Calculated properties

SrLaIr [P3m1, trigonal], point defect V_Ir^0, 27 atoms per supercell by HSE06 hybrid DFT -> electronic density of states near the Fermi level (within about 0.4 eV) 0.496 states/eV per atom
CsGdMnSe3 [Cmcm], neutral Se vacancy (next to 1 Mn), 36-atom cell, from the pure elements by DFT (PBEsol) (remark: not the ground state) -> formation energy E_f 3.31 eV
Y2IrNi3Ga4 [P-4m2, tetragonal], point defect V_Ga^0 (site 3 of 3), 30-site supercell, all Δμ = 0 relative to the elemental phases by HSE06 hybrid DFT (remark: doubtful: it includes the strain energy of another functional's geometry) -> formation energy E_f 2.06 eV
La5Y3S8 [R-3m], neutral Y-on-La antisite (site 1 of 3), 32-atom cell by r2SCAN meta-GGA -> mean outward displacement of first-shell atoms from the defect site -0.097 Å, max. displacement of host atoms 0.097 Å